Crystal & System & Functional & Anion switching displacement relative to the cations (mean) [Å] & Effective charge of an anion over its travel [e] \\
\hline
polar orthorhombic (Pca21) Hf0.5Zr0.5O2 with Mg on 6.25% of the cation sites and compensating vacancies on 3.12% of the O sites & (111) film at -2% biaxial strain, one quasi-random Hf15Zr15Mg2O62 cell, uniform polarization reversal with oxygen crossing the cation planes, through Pbcm & r²SCAN+rVV10 & 0.736 & -1.99 \\
La-substituted polar orthorhombic HfO2 with La on 6.25% of cation sites and 1.56% of the O sites vacant to compensate it & biaxially strained (-3%) (111) film, single Hf30La2O63 SQS, coherent polarization reversal, O-crossing path through Pbcm (cation planes traversed) & r²SCAN+rVV10 & 0.642 & -2.04 \\
Be-substituted polar orthorhombic ZrO2 with Be on 3.12% of cation sites and 1.56% of the O sites vacant to compensate it & (001) film, 0% biaxial strain, Zr31BeO63 SQS cell, homogeneous polarization switching via the tetragonal phase & r²SCAN+rVV10 & 0.534 & -1.98 \\
polar orthorhombic Hf0.5Zr0.5O2 with Ti substituting for 12.5% of the cations & Hf14Zr14Ti4O64 SQS (one configuration), (001) film strained biaxially by 0%, collective polarization reversal with role reversal of polar and spacer layers & r²SCAN+rVV10 & 0.548 & -1.96 \\
Be-substituted polar orthorhombic HfO2 with Be on 3.12% of cation sites and 1.56% of the O sites vacant to compensate it & biaxially strained (0%) (111) film, single Hf31BeO63 SQS, coherent polarization reversal, O-crossing path through Pbcm (cation planes traversed) & r²SCAN+rVV10 & 0.723 & -2.04 \\